First-principles data

Formula  Symmetry  Case  Method  Remark  Result
pristine monoclinic HfO2(-111)  -  surface Hf atom (bonded to 6 O, and to O of the adsorbate; 0.8 Å below the adsorbate-free surface's top heavy atom; one of 2 alike) beside reacted hexafluoroacetylacetone (enol) (split into C5HF6O2 (on Hf) and H (on O)), adsorbate coverage of 0.76 per nm²  r2SCAN on r2SCAN+rVV10 geometries  other products may be lower  ground-state Bader charge of Hf 2.67 e; Bader atomic charge q(Hf) in the core-hole final state, hole charge counted 2.82 e; range of initial-state Hf 4f7/2 core-level shifts among like atoms (max − min) 0.27 eV
OH-terminated β-Ga2O3(010) with 5.8 terminal and 5.8 bridging hydroxyls per nm²  -  Hf atom (in C6H18HfN3; bonded to 3 N, and to 4 O of the surface) of the adsorbed product of the step O-H* + Hf(NMe2)4 → O-Hf(NMe2)3* + HNMe2, adsorbate coverage of 0.73 per nm²  r2SCAN on r2SCAN+rVV10 geometries  the product may have lower forms  ground-state Bader charge of Hf 2.51 e; Bader atomic charge q(Hf) in the core-hole final state, hole charge counted 2.55 e; ΔN_Bader of the adsorbate (core-hole state minus ground state, overestimates charge transfer) 0.33
sandwich of non-crystalline HfO2 between TaN(001) slabs (oxygen content raised by 4.8 atoms per nm²)  -  Hf atom (bonded to 6 O at 1.92 to 2.73 Å; 5.3 Å into the amorphous HfO2 from the electrode's outer plane) in a stack  r²SCAN  one small model of the interface; the stack has a lower, rebuilt form  ground-state Bader charge of Hf 2.67 e
HfZrO4  Pc  F on O's site next to Si on Hf's site, polar orthorhombic phase, Hf and Zr in alternate (001) planes, charge +1, on the O site with 2 Hf at 2.04 to 2.13 Å and 1 Zr at 2.17 Å, atom: Hf with 1 F at 2.07 Å and 6 O at 2.10 to 2.22 Å, 2.1 Å from the defect  r²SCAN  -  ground-state Bader charge of Hf 2.68 e; Hf Bader charge variation ΔQ with respect to the perfect lattice 0.02 e
amorphous SiO2 with 4.1 OH per nm²  -  Hf atom (in a molecule with no bond to the surface; bonded to 2 Cl and 10 C) of intact adsorbed HfCp2Cl2, coverage 0.69 per nm²  r2SCAN on r2SCAN+rVV10 geometries  one small patch, and a learned potential made the glass; the surface is metastable, as it has a lower form  ground-state Bader charge of Hf 2.18 e; Bader atomic charge q(Hf) in the core-hole final state, hole charge counted 2.06 e; ΔN_Bader of the adsorbate (core-hole state minus ground state, overestimates charge transfer) 0.06
hydroxylated m-ZrO2(-111) at a bridging OH coverage of 4.5 nm⁻²  -  Hf atom (in Cl3Hf; bonded to 3 Cl, and to 3 O of the surface) of the adsorbed product of the step O-H* + HfCl4 → O-HfCl3* + HCl, adsorbate coverage of 0.75 per nm²  r2SCAN on r2SCAN+rVV10 geometries  the product may have lower forms  ground-state Bader charge of Hf 2.50 e; Bader atomic charge q(Hf) in the core-hole final state, hole charge counted 2.57 e; ΔN_Bader of the adsorbate (core-hole state minus ground state, overestimates charge transfer) 0.50
metal-insulator-metal stack of monoclinic (010) HfO2 with (001) TiN electrodes  -  Hf atom (bonded to 5 O at 1.97 to 2.28 Å and 1 N at 2.28 Å; 2.3 Å into the monoclinic HfO2(010) from the electrode's outer plane) in a stack  r²SCAN  one small model of the interface; the stack has a lower, rebuilt form  ground-state Bader charge of Hf 2.63 e; number of electrons gained by the core-ionized atom in bands within ~1 eV of E_F 0.39
monoclinic HfO2(010) between Pt(111) electrodes  -  Hf atom (bonded to 5 O at 2.06 to 2.25 Å and 2 Pt at 2.72 to 3.27 Å; 2.5 Å into the monoclinic HfO2(010) from the electrode's outer plane) in a stack  r²SCAN  one small model of the interface  ground-state Bader charge of Hf 2.58 e; number of electrons gained by the core-ionized atom in bands within ~1 eV of E_F 0.18
orthorhombic Hf0.5Zr0.5O2 sandwiched between two TiN(111) electrodes with 5.6 extra O/nm²  -  Hf atom (bonded to 6 O at 2.07 to 2.48 Å and 1 C at 2.12 Å; bonded to the added C; 2.8 Å into the orthorhombic Hf0.5Zr0.5O2 from the electrode's outer plane that the polarization points towards) at C on O's site (1.4 Å outside the electrode's outer plane that the polarization points towards) in a stack  r²SCAN  one small model of the interface; the oxide has a head-to-head domain wall  ground-state Bader charge of Hf 2.52 e; number of electrons gained by the core-ionized atom in bands within ~1 eV of E_F 0.45
NH2/H-terminated Si(100)-(2×1) (one of each per dimer, all NH2 on the same side of the dimer row)  -  Hf atom (bonded to 4 Cl, and to 2 N of the surface) of intact adsorbed HfCl4, adsorbate coverage of 0.85 per nm²  r2SCAN on r2SCAN+rVV10 geometries  less sure, as electrons probably drifted into a level that the hole pulls down  Bader atomic charge q(Hf) in the core-hole final state, hole charge counted 2.41 e; ΔN_Bader of the adsorbate (core-hole state minus ground state, overestimates charge transfer) 0.27
adsorbate-free Cu (111) facet  -  Hf atom (bonded to 3 N and 5 C) of intact adsorbed HfCp(NMe2)3, adsorbate coverage of 0.67 per nm²  r2SCAN on r2SCAN+rVV10 geometries  -  ground-state Bader charge of Hf 2.24 e; Bader atomic charge q(Hf) in the core-hole final state, hole charge counted 2.02 e; ΔN_Bader of the adsorbate (core-hole state minus ground state, overestimates charge transfer) 0.85
a-HfO2 between two Ti3AlC(001) contacts  -  Hf atom (bonded to 7 O at 2.03 to 2.32 Å; 4.8 Å into the amorphous HfO2 from the electrode's outer plane) in a stack  r²SCAN  one small model of the interface; the stack's own moments are left out  ground-state Bader charge of Hf 2.71 e
θ-TaN(0001), with a full layer of NH in the places of the next N  -  Hf atom (in Cl3Hf; bonded to 3 Cl, and to 3 N of the surface) of the adsorbed product of the step N-H* + HfCl4 → N-HfCl3* + HCl, adsorbate coverage of 1.12 per nm²  r2SCAN on r2SCAN+rVV10 geometries  an idealized termination; the product may have lower forms  ground-state Bader charge of Hf 2.40 e; Bader atomic charge q(Hf) in the core-hole final state, hole charge counted 2.33 e; ΔN_Bader of the adsorbate (core-hole state minus ground state, overestimates charge transfer) 0.86
one Hf atom on free-standing monolayer 1H-WS2 with two neighbouring empty S columns  -  where it lands  r2SCAN+rVV10  -  atoms-in-molecules (AIM) charge on Hf 1.30 e; Hirshfeld moment on Hf 0.00 Bohr magnetons; net spin magnetization 0 Bohr magnetons; d_min(Hf–S) 2.60 Å; d_min(Hf–W) 2.63 Å
Ru(0001)/a-HfO2/Ru(0001)  -  Hf atom (bonded to 7 O at 2.03 to 2.45 Å; 5.4 Å into the amorphous HfO2 from the electrode's outer plane) in a stack  r²SCAN  one small model of the interface; the stack has a lower, rebuilt form  ground-state Bader charge of Hf 2.71 e
amorphous Al2O3 with 7.2 F per nm²  -  Hf atom (in Cl3Hf; bonded to 3 Cl, and to 2 F and O of the surface) of reacted HfCl4 (split into Cl3Hf (on F and O) and Cl (on Al)), coverage 0.90 per nm²  r2SCAN on r2SCAN+rVV10 geometries  one small patch, and a learned potential made the glass; the surface is metastable, as it has a lower form; other products may be lower  ground-state Bader charge of Hf 2.48 e; Bader atomic charge q(Hf) in the core-hole final state, hole charge counted 2.52 e; ΔN_Bader of the adsorbate (core-hole state minus ground state, overestimates charge transfer) 0.26